Calculated properties

Task: estimate the PBEsol result for W_V in beryllium tantalum vanadium boride Be2TaVB2 (P-6m2) (1 in 4).
Answer: lattice parameter a 3.205 angstrom, c lattice constant 6.210 angstrom, ⟨d⟩ from the doped site to its 12 NNs 2.379 angstrom and volume change per atom 1.094 %

Q: What does PBE give for B_C (site 1 of 5) in SnSi4C5 (P3m1) (20% B)?
A: The lattice parameter a is 3.213 angstrom, the c lattice constant is 13.54 angstrom, the ⟨d⟩ from the doped site to its 4 NNs is 2.035 angstrom and the volume change per atom is 4.149 %.

Task: estimate the PBEsol result for In_Sn (6-fold site) in Sn3Ge2SiN8 (C2/m) (1 in 6).
Answer: lattice parameter a 10.46 angstrom, unit-cell edge length b 6.040 angstrom, c lattice constant 6.111 angstrom, ⟨d⟩ from the doped site to its 6 NNs 2.177 angstrom and volume change per atom 0.326 %

Q: What does rVV10 give for ScGe2SbTe5 (P3m1)?
A: The lattice parameter a is 4.282 angstrom and the c lattice constant is 17.29 angstrom.

Q: What does PBEsol give for Y_Sr in strontium niobium oxide SrNb3O6 (R3m) (1 in 7)?
A: The lattice parameter a is 11.97 angstrom, the c lattice constant is 2.837 angstrom, the ⟨d⟩ from the doped site to its 8 NNs is 2.573 angstrom and the volume change per atom is -0.182 %.

Task: estimate the rev-vdW-DF2 result for α-PbO (P4/nmm).
Answer: lattice parameter a 4.033 angstrom, theoretical density 9.047 g/cm³, mean nearest-neighbour distance 2.341 angstrom and average spacing between neighboring layers 5.038 angstrom
When it is measured, a = 3.973, c = 5.019 Å (litharge (tetragonal, B10)) and the density is 9.14 g/cm³ (litharge, printed as specific gravity).

Task: estimate the PBE result for the cadmium tin telluride CdSnTe3 (R3m).
Answer: lattice parameter a 4.386 angstrom and c lattice constant 27.81 angstrom

Q: What does r2SCAN give for the hafnium zirconium titanium nitride Hf2ZrTi2N5 (C2/m)?
A: The lattice parameter a is 9.904 angstrom, the unit-cell edge length b is 4.448 angstrom, the c lattice constant is 7.004 angstrom, the theoretical density is 9.308 g/cm³, the mean nearest-neighbour distance is 2.181 angstrom and the lattice angle β of the conventional cell is 134.8 °.

Task: estimate the PBEsol result for Si_Al (site 3 of 3) in aluminum telluride Al7Te10 (R32) (1 in 14).
Answer: lattice parameter a 14.41 angstrom, c lattice constant 17.68 angstrom, ⟨d⟩ from the doped site to its 4 NNs 2.658 angstrom and volume change per atom -0.777 %

Q: What does PBEsol give for Cd_Ga in intermetallic Zr3Ga2 (P4/mbm) (1 in 12)?
A: The lattice parameter a is 7.328 angstrom, the c lattice constant is 3.647 angstrom, the ⟨d⟩ from the doped site to its 9 NNs is 2.904 angstrom and the volume change per atom is 1.063 %.

Q: What does PBE give for intermetallic MgIrAl2 (Fm-3m)?
A: The lattice parameter a is 6.213 angstrom.

Q: What does PBEsol give for Ba3Zr2O7 (I4/mmm)?
A: The lattice parameter a is 4.183 angstrom and the c lattice constant is 21.72 angstrom.